transition-state theory with Eckart tunneling on PW6B95-D3(BJ)//ωB97X-D3(BJ) run on gas-phase protolysis Rh(CH2CHCHCH2)Cp + HCOOH → Rh(CH2CHCHCH2)(HCOO) + CpH (remark: the same calculation in ωB97M-V missed its lab check on rates) finished: log₁₀ of the rate coefficient in cm³ molecule⁻¹ s⁻¹ at 100 °C in the high-pressure limit = -31.4, log₁₀ of the rate coefficient in cm³ molecule⁻¹ s⁻¹ at 200 °C in the high-pressure limit = -28.0, log₁₀ of the rate coefficient in cm³ molecule⁻¹ s⁻¹ at 300 °C in the high-pressure limit = -25.7, log₁₀ of the rate coefficient in cm³ molecule⁻¹ s⁻¹ at 400 °C in the high-pressure limit = -24.0